DFT results

r2SCAN+rVV10 run on amorphous 56SnO2·24MgO·20WO3 (remark: a learned potential made the glass) finished: density = 5.994 g/cm³, Young's modulus = 96.9 GPa, mean coordination of the cations = 5.52, mean bond length = 2.014 Å, formation energy = -2.08 eV/atom
r²SCAN run on amorphous 58.1MgO·16.3Al2O3·25.6SiO2 (remark: a learned potential made the glass) finished: formation energy = -2.965 eV/atom
r2SCAN+rVV10 run on amorphous Hf0.68Si0.32O1.405N0.396 (remark: a learned potential made the glass) finished: density = 7.509 g/cm³, Young's modulus = 132 GPa, mean coordination of the cations = 5.40, mean bond length = 2.005 Å, formation energy = -2.99 eV/atom
r2SCAN with HSE06's shift run on amorphous 78.8SiO2·21.2Al2O3 (remark: a learned potential made the glass) finished: theoretical Tauc gap = 6.47 eV, refractive index at 633 nm = 1.509